Simulation summary

When CoOCl2⁻(g) → CoCl2(g) + O⁻(g) is calculated with ωB97M-V//ωB97X-D3(BJ) (remark: not checked against measurements; unsure, as CCSD(T) disagrees; the double hybrid and the other functionals disagree), the 0 K dissociation energy is 4.54 eV. When O_Te in tellurium-I (under the most favourable growth conditions for the dopant, Δμ_O = -1.68 eV and Δμ_Te = 0 eV relative to the elemental phases) is calculated with r²SCAN+rVV10 with HSE06 band edges (remark: an unsure finite-size correction; the defect may not keep this charge in a larger cell; not checked against measurements), the formation energy in the +2 charge state with the Fermi level at the valence band maximum is 2.37 eV and the formation energy in the +1 charge state with the Fermi level at the valence band maximum is 2.23 eV.